DFT results

LAK ΔSCF on r2SCAN geometries gives the metal atom (of those within 4 Å) whose 1s level changes most at an O vacancy (charge +2) in amorphous In-Zn-O with In:Zn = 1:3 (remark: not checked against measurements; a learned potential made the glass; without the cell's charged background, about 0.2 eV higher per unit of positive charge; some sites include a lasting rearrangement of the glass) a Zn 2p core-level shift (CLS) averaged over 15 Zn sites and referenced to the mean Zn binding energy in the defect-free film of 0.39 eV, a minimum Zn 2p core-level binding-energy shift over 15 Zn sites (relative to the Zn mean in the defect-free film) of -0.04 eV, a shift in Zn 2p core-electron binding energy (ΔCEBE) from the Zn average of the film without defects, maximum of 15 zinc sites of 0.62 eV, an average Zn 2p chemical shift for zinc bonded to 3 O (7 sites, relative to the mean zinc binding energy in the defect-free film) of 0.51 eV and an average Zn 2p chemical shift for zinc bonded to 4 O (8 sites, relative to the mean zinc binding energy in the defect-free film) of 0.29 eV. r2SCAN ΔSCF gives a Zn atom (neighbours O at 1.90, 1.92, 1.99 and 2.13 Å; nearest metal Zn at 2.83 Å; 2.36 Å from the defect) at interstitial H (charge +1; as a hydroxyl; nearest metals Zn at 2.3 Å, Zn at 2.4 Å, Zn at 2.4 Å, Zn at 2.6 Å and Zn at 2.7 Å) in amorphous In-Ga-Zn oxide (In:Ga:Zn = 1:1:4) (remark: not checked against measurements; a learned potential made the glass; includes a lasting rearrangement of the glass; without the cell's charged background, about 0.2 eV higher per unit of positive charge) a Zn 2p core-level shift (CLS) from the mean Zn binding energy in the pristine film of -0.17 eV. HSE06 ΔSCF on r2SCAN geometries predicts that a Zn atom (neighbours O at 1.93, 1.99, 2.02 and 2.05 Å; nearest metal Zn at 2.96 Å; 2.33 Å from the defect) at interstitial H (charge +1; as a hydroxyl; nearest metals Zn at 2.3 Å, Zn at 2.4 Å, Zn at 2.5 Å, Zn at 2.7 Å and Zn at 2.7 Å) in amorphous Ga-Zn oxide (Ga:Zn = 1:5) (remark: not checked against measurements; a learned potential made the glass; includes a lasting rearrangement of the glass; without the cell's charged background, about 0.2 eV higher per unit of positive charge) has a Zn 2p core-level shift (CLS) from the mean Zn binding energy in the pristine film of 0.31 eV. LAK ΔSCF on r2SCAN geometries predicts that a Zn atom (neighbours O at 1.87, 1.95 and 1.96 Å; nearest metal Ga at 3.10 Å) in low-density a-InGaZnO4 model with ρ = 5.24 g·cm⁻³ (melt-quench model no. 3, without defects) (remark: not checked against measurements; a learned potential made the glass) has a Zn 2p core-level shift (CLS) from the mean Zn binding energy in the pristine film of 0.83 eV. HSE06 ΔSCF on r2SCAN geometries predicts that a Zn atom (with a share of the trapped electrons; neighbours O at 1.93, 2.01 and 2.04 Å; nearest metal Zn at 2.47 Å; 2.51 Å from the defect) at interstitial H (charge -1; as a hydroxyl; nearest metals Ga at 2.3 Å, Zn at 2.4 Å, Zn at 2.5 Å, Ga at 2.6 Å and In at 2.8 Å) in amorphous In-Ga-Zn oxide (In:Ga:Zn = 1:1:2) (remark: not checked against measurements; a learned potential made the glass; metals trap two of the electrons, and in HSE06 such forms are almost never as stable as charge +1; includes a lasting rearrangement of the glass; without the cell's charged background, about 0.2 eV higher per unit of positive charge) has a Zn 2p core-level shift (CLS) from the mean Zn binding energy in the pristine film of -0.04 eV. LAK ΔSCF on r2SCAN geometries gives a Zn atom (with a share of the trapped electrons; neighbours O at 1.96, 1.98 and 2.03 Å; nearest metal Ga at 2.52 Å; 1.53 Å from the defect) at an O vacancy (charge 0; the missing O was bonded to 1 Ga and 3 Zn; nearest metals Zn at 1.5 Å, Ga at 1.5 Å, Zn at 2.0 Å, Zn at 2.3 Å and Zn at 3.4 Å) in amorphous oxide with a metal composition of In:Ga:Zn = 1:3:6 (remark: not checked against measurements; a learned potential made the glass) a Zn 2p core-level shift (CLS) from the mean Zn binding energy in the pristine film of -0.12 eV. r2SCAN ΔSCF predicts that a Zn atom (neighbours O at 1.94, 1.97, 1.97 and 2.10 Å; nearest metal In at 3.05 Å; 2.45 Å from the defect) at interstitial H (charge +1; as a hydroxyl; nearest metals Zn at 2.3 Å, Zn at 2.5 Å, In at 2.5 Å, In at 2.7 Å and In at 2.9 Å) in amorphous oxide with a metal composition of In:Ga:Zn = 5:1:6 (remark: not checked against measurements; a learned potential made the glass; without the cell's charged background, about 0.2 eV higher per unit of positive charge) has a Zn 2p core-level shift (CLS) from the mean Zn binding energy in the pristine film of 0.60 eV. LAK ΔSCF on r2SCAN geometries predicts that a Zn atom (neighbours O at 1.90, 1.91 and 1.93 Å; nearest metal Zn at 3.09 Å; 2.34 Å from the defect) at an O vacancy (charge +2; the missing O was bonded to 4 Zn; nearest metals Zn at 1.9 Å, Zn at 2.3 Å, Zn at 2.3 Å, Zn at 2.6 Å and Zn at 3.1 Å) in amorphous In-Zn-O with In:Zn = 1:5 (remark: not checked against measurements; a learned potential made the glass; without the cell's charged background, about 0.2 eV higher per unit of positive charge) has a Zn 2p core-level shift (CLS) from the mean Zn binding energy in the pristine film of 0.64 eV. PBEsol ΔSCF on HSE06 geometries predicts that a Zn atom (bonded to 4 O at 2.04 to 2.13 Å; 1.9 Å from the defect's centre; 1.6 Å into the amorphous In3GaZn2O8 from the interface) at an O vacancy (charge 0; 1.6 Å into the amorphous In3GaZn2O8 from the interface) in a stack of all-amorphous HfO2-on-In3GaZn2O8 stack (remark: atoms' shifts narrowly missed their lab check; one small model of the interface) has a Zn 2p chemical shift from the average binding energy in the bulk-like region of the amorphous In3GaZn2O8 in the absence of the defect of 0.07 eV, a Zn 2p ΔBE (initial-state part, ref. mean BE inside a-In3GaZn2O8 without the defect) of 0.72 eV and a total minus initial-state Zn 2p BE shift, both measured from the mean line inside the amorphous In3GaZn2O8 with the defect absent of -0.65 eV. HSE06 ΔSCF on r2SCAN geometries predicts that a Zn atom (neighbours O at 1.90, 2.02, 2.07 and 2.11 Å; nearest metal In at 3.07 Å; 3.83 Å from the defect) at interstitial H (charge +1; as a hydroxyl; nearest metals Ga at 2.2 Å, Ga at 2.5 Å, Ga at 2.7 Å, In at 2.8 Å and Ga at 3.3 Å) in amorphous oxide with a metal composition of In:Ga:Zn = 2:2:1 (remark: not checked against measurements; a learned potential made the glass; without the cell's charged background, about 0.2 eV higher per unit of positive charge) has a Zn 2p core-level shift (CLS) from the mean Zn binding energy in the pristine film of 0.14 eV. LAK ΔSCF on r2SCAN geometries gives a Zn atom (neighbours O at 1.91, 1.94, 1.99 and 2.12 Å; nearest metal Zn at 3.03 Å) in amorphous In-Zn oxide (In:Zn = 2:1) (defect-free, quenched sample 1) (remark: not checked against measurements; a learned potential made the glass) a Zn 2p core-level shift (CLS) from the mean Zn binding energy in the pristine film of -0.09 eV. r2SCAN ΔSCF gives a Zn atom (neighbours O at 1.91, 1.92 and 1.96 Å; H at 1.78 Å; nearest metal In at 2.97 Å; 1.78 Å from the defect) at an O vacancy holding two H (charge 0; as two H on metals; the missing O was bonded to 2 In and 2 Zn; nearest metals Zn at 1.9 Å, In at 2.1 Å, In at 2.2 Å, Zn at 3.0 Å and Zn at 3.3 Å) in amorphous In-Zn-O with In:Zn = 1:2 (remark: not checked against measurements; a learned potential made the glass) a Zn 2p core-level shift (CLS) from the mean Zn binding energy in the pristine film of 0.31 eV.